Simulation summary

crystal; space group; functional; orientation-averaged dn/dp [10⁻³ per GPa]; stress-optical constant C_max [per TPa]; maximum acousto-optic figure of merit M_2 for longitudinal waves [10⁻¹⁵ s³/kg]; max. Brillouin FOM (n⁷p²/ρv) [10⁻⁹ m² s/kg]
KAlTe2; No. 140; r²SCAN+rVV10; 46.09; 32.11; 69.63; 1366
monoclinic Pb3(PO4)2; -; r²SCAN+rVV10; 19.23; 20.66; 30.3; 402.4
chalcopyrite MgSiP2; I-42d; r²SCAN+rVV10; -0.26; 29.9; 2.58; 111.7
ordered Sr0.5Ca0.5TiO3; No. 40; DFT-r2SCAN; 9.50; 23.33; 59.46; 703.4
cubic BaF2; Fm-3m; r²SCAN+rVV10; 4.89; 6.2; 1.61; 47.3
Ba2H3Cl; P-3m1; r²SCAN+rVV10; 16.82; 12.18; 17.63; 256
Cs2TiOF4; No. 99; DFT-r2SCAN; 22.46; 26.07; 50.08; 258.6
alpha-Rh2O3; -; DFT-r2SCAN; -6.88; 28.48; 44.42; 1029.2